Computed values

transition-state theory on RPBE with r²SCAN+rVV10's prefactor gives a single Co adatom at a close-packed step on vicinal Cu(100) (remark: the same calculation in r2SCAN+rVV10 missed its lab check on barriers) a hopping rate per path for step descent at 25 °C of 0.018 s⁻¹, a hopping rate per path for step descent at 100 °C of 14 s⁻¹, a hopping rate per path for step descent at 250 °C of 27000 s⁻¹ and a hopping rate per path for step descent at 400 °C of 1.8e+06 s⁻¹. r²SCAN+rVV10 predicts that Al,Gd-codoped m-ZrO2 (P21/c), 6.25% Al and 6.25% Gd per cation site, compensating V_O on 3.12% of O sites (zero stress, one Zr28Al2Gd2O62 special quasirandom structure (SQS)) has a crystallographic density of 5.797 g/cm³ and an effective frequency of the polar lattice vibrations of 336 1/cm. rev-vdW-DF2 predicts that surface-bound cyclo-CH2CH2CH2CH2CHCH on Si-terminated, (210)-oriented TiSi (unit cell with b < c < a) (remark: this method missed its lab check on binding energies) has a harmonic Gibbs free energy of adsorption at 10 Pa and 200 °C of 0.39 eV, a harmonic Gibbs free energy of adsorption at 10 Pa and 300 °C of 0.64 eV and a harmonic Gibbs free energy of adsorption at 10 Pa and 400 °C of 0.88 eV. ωB97M-V/SMD//B3LYP-D4 gives the aqueous cleavage of the Mo-O bond of MoO2(OH)-OMoO2OH (a cluster model of MoO3) by H2O2 (keeping its O-O bond) (3 further explicit waters, etchant at 1 mol/L, a path on which the metal first binds the new group) (remark: this method missed its lab check; the change with temperature is unreliable; the metal has fewer neighbors than in many solids, so may react far more easily than its film; the metal may hold too few waters; ωB97M-V's barriers on metals are below measured ones; forms with a further bridge, which can be much lower, were left out) an overall free-energy barrier ΔG‡ (80 °C, largest climb from the reactants or any earlier minimum) of 67.2 kJ mol⁻¹ and a common logarithm of the transition-state theory (TST) rate per bond per second in 1 molar etchant at 80 °C of 2.9.